Calculated properties

The (001) surface of NbPS (Immm) (12.0 Å film) was studied in GGA-PBE, where its electronic density of states near the Fermi level (within about 0.2 eV) equals 0.313 states/eV per atom.